According to r2SCAN meta-GGA, Zr2CN in R-3m has a lattice constant a of 3.288 Å, a c-axis length of 16.14 Å, a density of 6.873 g cm⁻³, a mean distance to the closest neighbouring atom of 2.322 Å and a shortest nearest-neighbor distance of 2.317 Å.
According to DFT (PBE), vanadium replacing Mo in ordered Mo0.5W0.5O3 in P4mm (1 in every 4 substituted) has a lattice constant a of 5.302 Å, a c-axis length of 4.096 Å, an average bond length at the dopant site (5 nearest neighbors) of 1.828 Å and a relative change in volume per atom of -0.407 %.